Formula & Case & Theory & Remark & Transition-state interatomic distance of the B–Si bond made in the reaction [angstrom] & Transition-state interatomic distance of the H–Si bond made in the reaction [angstrom] & TS bond length of the B–H bond that is cleaved [angstrom] & ν$_{i}$(TS), lower bound [1/cm] \\
\hline
H-terminated Si(001)-(2×1) except at the reaction site & reaction BH3(g) → BH2* + H* (dissociative adsorption) at the two atoms of one dimer (bare Si and bare Si), 2.36 nm² cell & r2SCAN+rVV10 & the saddle covers only a later part of the step & 1.98 & 1.53 & 1.87 & 306 \\